initially bare Al(100), then modified (added F: 12.6 per nm²), recoil ejection of Al from the surface, kick along the outward normal to the Al atom, which has 6 Al-F and 2 Al-Al bonds to the surface and lies 1.16 Å below the highest atom, 1.27 nm² cell at 0 K, one trajectory after a recoil of 13.11 eV by r2SCAN molecular dynamics → mag. moment on the Al (atomic spheres, 5.74 fs) 0.00 Bohr magnetons, mag. moment on the Al (atomic spheres, 12.86 fs) 0.00 Bohr magnetons, mag. moment on the Al (atomic spheres, 20.32 fs) 0.24 Bohr magnetons, mag. moment on the Al (atomic spheres, 30.25 fs) 0.00 Bohr magnetons, mag. moment on the Al (atomic spheres, 40.91 fs) 0.00 Bohr magnetons, mag. moment on the Al (atomic spheres, 50.21 fs) 0.00 Bohr magnetons